Calculated properties

We ran HSE06 on a Si dangling bond (backed by two O and one Si) near the interface of SiO2 on Si(110) (1.4 Å into the amorphous SiO2 from interface 1, total charge 0, reaction: among the atoms of Si• + H2S, a step that breaks S-H and forms Si-H) (remark: one path at one site in one model; the reactants have a lower arrangement; not checked against measurements) and found that its energy of the initial state relative to the neutral dangling bond alone and H2S in the gas is 0.80 eV.

When a dangling bond of N3≡Ga• type near the SiO2 interface with both polar faces of GaN (0.7 Å into the GaN from interface 1, the Ga face, (0001), of GaN against SiO2, total charge 0, reaction: Ga• + H2S → Ga-SH + H) is calculated with r2SCAN+rVV10 (remark: one path at one site in one model; the released atom ends up bonded, not free; not checked against measurements), the energy of the initial state relative to the neutral dangling bond alone and H2S in the gas is -0.28 eV and the energy of the final state relative to the neutral dangling bond alone and H2S in the gas is 0.38 eV.

We ran HSE06 on a Si dangling bond (backed by two Si and one Ge, a model of the Pb1 centre) near the interface of SiO2 on Si0.75Ge0.25(001) strained to Si (1.0 Å into the Si0.75Ge0.25 from interface 1, total charge 0, reaction: Si• + H2S → Si-SH + H) (remark: one path at one site in one model; the bonds that change differ from those named; an end point may not be fully relaxed; not checked against measurements) and found that its energy of the initial state relative to the neutral dangling bond alone and H2S in the gas is 0.35 eV, its energy of the transition state relative to the neutral dangling bond alone and H2S in the gas is 1.98 eV and its energy of the final state relative to the neutral dangling bond alone and H2S in the gas is 1.83 eV.

We ran r2SCAN on silicon dangling bond with two N neighbors and one O neighbor, near the interface between Si(001) and Si4O5N2 (1.9 Å into the amorphous Si4O5N2 from interface 1, total charge 0, reaction: Si• + H2S → Si-SH + H) (remark: one path at one site in one model; not checked against measurements) and found that its energy of the initial state relative to the neutral dangling bond alone and H2S in the gas is -0.15 eV, its energy of the transition state relative to the neutral dangling bond alone and H2S in the gas is 0.45 eV and its energy of the final state relative to the neutral dangling bond alone and H2S in the gas is 0.41 eV.